Calculated properties

Task: estimate the AMSET without the carriers' screening of phonons (r²SCAN's bands fitted to HSE06's, with spin-orbit coupling) result for BiZnO3 (R3).
Answer: fraction of electron scattering due to polar phonons in the pure crystal at 900 K 97 %, thermoelectric power factor (PF) anisotropy ratio, best/worst axis, with electron doping optimised for the best axis (AMSET, T = 900 K) 1.8, (S²σ)_max along the best-performing axis (n-type, T = 900 K, AMSET) 5.0 μW/(cm K²), electrical conductivity at an electron concentration of 10¹⁹ cm⁻³ and 900 K (AMSET) 5 S/cm and μ_n from AMSET at 900 K and 10¹⁹ electrons/cm³ 3 cm2/V·s

Task: estimate the AMSET without the carriers' screening of phonons (r²SCAN's bands fitted to HSE06's, with spin-orbit coupling) result for ordered Cd0.2Zn0.8Se (I-4m2).
Answer: fraction of electron scattering due to polar phonons in the pure crystal at 900 K 95 %, thermoelectric power factor (PF) anisotropy ratio, best/worst axis, with electron doping optimised for the best axis (AMSET, T = 900 K) 1.0, (S²σ)_max along the best-performing axis (n-type, T = 900 K, AMSET) 5.1 μW/(cm K²), electrical conductivity at an electron concentration of 10¹⁹ cm⁻³ and 900 K (AMSET) 120 S/cm and μ_n from AMSET at 900 K and 10¹⁹ electrons/cm³ 75 cm2/V·s

Q: What does AMSET without the carriers' screening of phonons (r²SCAN's bands fitted to HSE06's, with spin-orbit coupling) give for pyrochlore yttrium hafnate?
A: The fraction of electron scattering due to polar phonons in the pure crystal at 900 K is 99 %, the thermoelectric power factor (PF) anisotropy ratio, best/worst axis, with electron doping optimised for the best axis (AMSET, T = 900 K) is 1.0, the (S²σ)_max along the best-performing axis (n-type, T = 900 K, AMSET) is 1.7 μW/(cm K²), the electrical conductivity at an electron concentration of 10¹⁹ cm⁻³ and 900 K (AMSET) is 6 S/cm and the μ_n from AMSET at 900 K and 10¹⁹ electrons/cm³ is 3 cm2/V·s.

Task: estimate the AMSET without the carriers' screening of phonons (r²SCAN's bands fitted to HSE06's, with spin-orbit coupling) result for Bi1 S6 Sb3 (P2_1/m).
Answer: fraction of electron scattering due to polar phonons in the pure crystal at 900 K 96 %, thermoelectric power factor (PF) anisotropy ratio, best/worst axis, with electron doping optimised for the best axis (AMSET, T = 900 K) 10.1, (S²σ)_max along the best-performing axis (n-type, T = 900 K, AMSET) 7.2 μW/(cm K²), electrical conductivity at an electron concentration of 10¹⁹ cm⁻³ and 900 K (AMSET) 10 S/cm and μ_n from AMSET at 900 K and 10¹⁹ electrons/cm³ 6 cm2/V·s

Q: What does AMSET without the carriers' screening of phonons (r²SCAN's bands fitted to HSE06's, with spin-orbit coupling) give for Ga4SnO8 (C2/m)?
A: The fraction of electron scattering due to polar phonons in the pure crystal at 900 K is 98 %, the thermoelectric power factor (PF) anisotropy ratio, best/worst axis, with electron doping optimised for the best axis (AMSET, T = 900 K) is 1.2, the (S²σ)_max along the best-performing axis (n-type, T = 900 K, AMSET) is 2.7 μW/(cm K²), the electrical conductivity at an electron concentration of 10¹⁹ cm⁻³ and 900 K (AMSET) is 23 S/cm and the μ_n from AMSET at 900 K and 10¹⁹ electrons/cm³ is 15 cm2/V·s.

Q: What does AMSET without the carriers' screening of phonons (r²SCAN's bands fitted to HSE06's, with spin-orbit coupling) give for ordered Mg0.5Cd0.5O (R-3m)?
A: The fraction of electron scattering due to polar phonons in the pure crystal at 900 K is 99 %, the thermoelectric power factor (PF) anisotropy ratio, best/worst axis, with electron doping optimised for the best axis (AMSET, T = 900 K) is 1.2, the (S²σ)_max along the best-performing axis (n-type, T = 900 K, AMSET) is 2.8 μW/(cm K²), the electrical conductivity at an electron concentration of 10¹⁹ cm⁻³ and 900 K (AMSET) is 26 S/cm and the μ_n from AMSET at 900 K and 10¹⁹ electrons/cm³ is 16 cm2/V·s.

Q: What does AMSET without the carriers' screening of phonons (r²SCAN's bands fitted to HSE06's, with spin-orbit coupling) give for zircon-type lutetium orthovanadate?
A: The fraction of electron scattering due to polar phonons in the pure crystal at 900 K is 100 %, the thermoelectric power factor (PF) anisotropy ratio, best/worst axis, with electron doping optimised for the best axis (AMSET, T = 900 K) is 1.3, the (S²σ)_max along the best-performing axis (n-type, T = 900 K, AMSET) is 2.8 μW/(cm K²), the electrical conductivity at an electron concentration of 10¹⁹ cm⁻³ and 900 K (AMSET) is 3 S/cm and the μ_n from AMSET at 900 K and 10¹⁹ electrons/cm³ is 2 cm2/V·s.

Task: estimate the AMSET without the carriers' screening of phonons (r²SCAN's bands fitted to HSE06's, with spin-orbit coupling) result for Al2 Bi1 Se4 (P4/nnc).
Answer: fraction of electron scattering due to polar phonons in the pure crystal at 900 K 97 %, thermoelectric power factor (PF) anisotropy ratio, best/worst axis, with electron doping optimised for the best axis (AMSET, T = 900 K) 1.3, (S²σ)_max along the best-performing axis (n-type, T = 900 K, AMSET) 1.2 μW/(cm K²), electrical conductivity at an electron concentration of 10¹⁹ cm⁻³ and 900 K (AMSET) 1 S/cm and μ_n from AMSET at 900 K and 10¹⁹ electrons/cm³ 1 cm2/V·s

Q: What does AMSET without the carriers' screening of phonons (r²SCAN's bands fitted to HSE06's, with spin-orbit coupling) give for Zn3In2Te6 (C2) (temperature: 900, bands: hse06, carriers: electrons, doping: 19)?
A: The fraction of electron scattering due to polar phonons in the pure crystal at 900 K is 90 %, the intrinsic electron–polar-phonon scattering rate at 900 K is 115.9 per ps, the electrical conductivity at an electron concentration of 10¹⁹ cm⁻³ and 900 K (AMSET) is 50 S/cm and the n-type Seebeck coefficient S (10¹⁹ cm⁻³, 900 K, AMSET) is -365 μV/K.

Task: estimate the AMSET without the carriers' screening of phonons (r²SCAN's bands fitted to HSE06's, with spin-orbit coupling) result for Ba2 Bi2 O5 (P2_1/c).
Answer: fraction of electron scattering due to polar phonons in the pure crystal at 900 K 98 %, thermoelectric power factor (PF) anisotropy ratio, best/worst axis, with electron doping optimised for the best axis (AMSET, T = 900 K) 5.2, (S²σ)_max along the best-performing axis (n-type, T = 900 K, AMSET) 2.6 μW/(cm K²), electrical conductivity at an electron concentration of 10¹⁹ cm⁻³ and 900 K (AMSET) 4 S/cm and μ_n from AMSET at 900 K and 10¹⁹ electrons/cm³ 2 cm2/V·s

Q: What does AMSET without the carriers' screening of phonons (r²SCAN's bands fitted to HSE06's, with spin-orbit coupling) give for hafnium tungstate (P2_13)?
A: The fraction of electron scattering due to polar phonons in the pure crystal at 900 K is 94 %, the thermoelectric power factor (PF) anisotropy ratio, best/worst axis, with electron doping optimised for the best axis (AMSET, T = 900 K) is 1.0, the (S²σ)_max along the best-performing axis (n-type, T = 900 K, AMSET) is 1.1 μW/(cm K²), the electrical conductivity at an electron concentration of 10¹⁹ cm⁻³ and 900 K (AMSET) is 0.00 S/cm and the μ_n from AMSET at 900 K and 10¹⁹ electrons/cm³ is 0.0 cm2/V·s.

Task: estimate the AMSET without the carriers' screening of phonons (r²SCAN's bands fitted to HSE06's, with spin-orbit coupling) result for Cd1 Cu2 O4 (I4_1/a).
Answer: fraction of electron scattering due to polar phonons in the pure crystal at 900 K 98 %, thermoelectric power factor (PF) anisotropy ratio, best/worst axis, with electron doping optimised for the best axis (AMSET, T = 900 K) 1.4, (S²σ)_max along the best-performing axis (n-type, T = 900 K, AMSET) 15.5 μW/(cm K²), electrical conductivity at an electron concentration of 10¹⁹ cm⁻³ and 900 K (AMSET) 9 S/cm and μ_n from AMSET at 900 K and 10¹⁹ electrons/cm³ 6 cm2/V·s

Task: estimate the AMSET without the carriers' screening of phonons (r²SCAN's bands fitted to HSE06's, with spin-orbit coupling) result for SrB2O4 (Pbcn).
Answer: fraction of electron scattering due to polar phonons in the pure crystal at 900 K 97 %, thermoelectric power factor (PF) anisotropy ratio, best/worst axis, with electron doping optimised for the best axis (AMSET, T = 900 K) 2.5, (S²σ)_max along the best-performing axis (n-type, T = 900 K, AMSET) 2.4 μW/(cm K²), electrical conductivity at an electron concentration of 10¹⁹ cm⁻³ and 900 K (AMSET) 6 S/cm and μ_n from AMSET at 900 K and 10¹⁹ electrons/cm³ 4 cm2/V·s

Q: What does AMSET without the carriers' screening of phonons (r²SCAN's bands fitted to HSE06's, with spin-orbit coupling) give for As1 Ga1 S1 Zn1 (R3m)?
A: The fraction of electron scattering due to polar phonons in the pure crystal at 900 K is 94 %, the thermoelectric power factor (PF) anisotropy ratio, best/worst axis, with electron doping optimised for the best axis (AMSET, T = 900 K) is 1.1, the (S²σ)_max along the best-performing axis (n-type, T = 900 K, AMSET) is 11.2 μW/(cm K²), the electrical conductivity at an electron concentration of 10¹⁹ cm⁻³ and 900 K (AMSET) is 148 S/cm and the μ_n from AMSET at 900 K and 10¹⁹ electrons/cm³ is 92 cm2/V·s.

Task: estimate the AMSET without the carriers' screening of phonons (r²SCAN's bands fitted to HSE06's, with spin-orbit coupling) result for KMgBO3 (P213).
Answer: fraction of electron scattering due to polar phonons in the pure crystal at 900 K 99 %, thermoelectric power factor (PF) anisotropy ratio, best/worst axis, with electron doping optimised for the best axis (AMSET, T = 900 K) 1.0, (S²σ)_max along the best-performing axis (n-type, T = 900 K, AMSET) 1.8 μW/(cm K²), electrical conductivity at an electron concentration of 10¹⁹ cm⁻³ and 900 K (AMSET) 6 S/cm and μ_n from AMSET at 900 K and 10¹⁹ electrons/cm³ 4 cm2/V·s

Task: estimate the AMSET without the carriers' screening of phonons (r²SCAN's bands fitted to HSE06's, with spin-orbit coupling) result for Be1 Cd1 Se2 (I-42d).
Answer: fraction of electron scattering due to polar phonons in the pure crystal at 900 K 96 %, thermoelectric power factor (PF) anisotropy ratio, best/worst axis, with electron doping optimised for the best axis (AMSET, T = 900 K) 1.4, (S²σ)_max along the best-performing axis (n-type, T = 900 K, AMSET) 4.6 μW/(cm K²), electrical conductivity at an electron concentration of 10¹⁹ cm⁻³ and 900 K (AMSET) 65 S/cm and μ_n from AMSET at 900 K and 10¹⁹ electrons/cm³ 41 cm2/V·s